Simulation summary

HSE06+D3 run on Cs2GeSe3 (C2/m) finished: calculated min. direct gap = 2.83 eV, calculated band gap including spin-orbit coupling = 2.68 eV, theoretical density = 4.46 g/cc, ΔE vs. competing phases = -33 meV per atom [measured: Cs2GeSe3 (monoclinic): density 4.248 g/cm³ (calculated from X-ray cell)]
HSE06 run on PdCaTeO₆ (P-31c) finished: calculated energy gap = 3.6 eV
r²SCAN+rVV10 run on SrLi₂I₄ (C2/m) finished: K_0 = 14 GPa
r2SCAN run on MoScN₂ (R-3m) finished: theoretical density = 6.65 g/cc, ΔE vs. competing phases = 59 meV per atom, cohesive energy E_c = 6.11 eV/atom, density of states at the Fermi level = 0.22 per eV per atom
r2SCAN run on GaNi₃La₃ (Cmcm) finished: formation energy = -0.4 eV/atom
r2SCAN run on CoPd6Cu (Fm-3m) finished: calculated energy gap = 0.0 eV
HSE06 run on barium tantalum oxynitride (BaTaO₂N) (P4/mmm) finished: electron complexity factor (HSE06) = 1.1, smallest principal electron effective mass (HSE06) = 0.38 m₀, HSE06 electron effective mass along the heaviest direction = 0.41 m₀, smallest HSE06-calculated vertical energy difference between the electron band and the next band near the CB edge = 0.03 eV, assured Fermi surface complexity factor for electrons from HSE06 = 1.1, assured m*_DOS,e (HSE06) = 0.41 m₀
r2SCAN run on Ti₁₆Si₃₁P (C2), phosphorus dissolved at low concentration finished: dopant heat of solution ΔH_sol = -0.51 eV, dopant solution energy at the solubility limit = 0.52 eV, dopant relaxation volume = -1.6 Å³, binding energy of the impurity-vacancy pair = 0.31 eV
HSE06 run on Rb₆Si₂O₇ (P2₁/c) finished: calculated min. direct gap = 4.84 eV
r²SCAN+rVV10 run on AuInSe2 (I-42m) finished: theoretical density = 7.04 g/cc, ΔE vs. competing phases = 16 meV per atom, cohesive energy E_c = 3.39 eV/atom
r²SCAN, against HSE06's band edges run on ZnMg₂O₃ (P-3m1), P at an interstitial site (Pᵢ) finished: donor ionization energy ΔE_D from the conduction band edge = 1.86 eV, energy of the defect's acceptor level (E_VBM = 0) = 3.26 eV, deepest defect level measured from the nearest band edge = 2.01 eV
r2SCAN run on Cr5Al8 (R3m) finished: maximum atomic magnetic moment μ_max = 2.87 Bohr magnetons, volume magnetization μ_0M = 0.11 T, abs((N_↑ − N_↓)/(N_↑ + N_↓)) at E_F = 19 %
RPBE run on InPtCa (Pnma), (210) surface (remark: on (210), with the saddle 0.25 eV below the gas) finished: activation barrier E_a for dissociating gaseous H₂O on the surface, calculated with the RPBE functional = 0.00 eV
r²SCAN+rVV10 run on lead diselenide (PbSe₂) (I4/mcm) finished: elongation of the Wulff polyhedron = 1, particle flatness (Wulff model) = 1.2, percentage area of the main crystallographic form in the equilibrium habit = 63 %, mean specific surface energy of the Wulff polyhedron = 0.42 J m-2, E_f of a 5 nm nanoparticle = -0.326 eV/atom, sphericity Ψ of the equilibrium particle shape = 0.93
r2SCAN run on hexagonal perovskite Nb₆CoBa₈O₂₄, (0001) surface finished: ionization potential = 3.6 eV
r2SCAN run on magnesium peroxide (MgO₂) (Pa-3) finished: shear modulus of elasticity = 94 GPa, modulus of elasticity = 230 GPa
the study of adsorption in BEEF-vdW (on RPBE's structures) run on Ni₂Ta₄N (Fd-3m), (111) surface finished: BEEF-vdW ensemble spread of the H* binding energy = 0.06 eV
r2SCAN run on HgCu₂PbTeS₃ (Cm) finished: shear modulus of elasticity = 18 GPa, modulus of elasticity = 49 GPa
r2SCAN run on Rb2Ca2(SO4)3 (P213) finished: magnetic moment per atom = 0.0 Bohr magnetons per atom
r2SCAN run on ZrUN₂ (R-3m) finished: theoretical density = 11.11 g/cc, ΔE vs. competing phases = -27 meV per atom, cohesive energy E_c = 6.97 eV/atom, density of states at the Fermi level = 0.37 per eV per atom
the study of doping limits (r²SCAN, against HSE06's band edges) run on Zn₃K₂SiP₄ (Ibam) finished: p-type pinning energy relative to the VBM = 0.08 eV, n-type Fermi-level limit below E_C = 0.21 eV
r²SCAN+rVV10 run on ZnCd₂Hg₂Se₅ (I-4m2) finished: formation energy = -0.5 eV/atom
r²SCAN+U run on MgMnSiO4 (Pnma) finished: V/N = 11 A^3/atom
HSE06 run on alpha-ZrNI (Pmmn) finished: calculated energy gap = 2.2 eV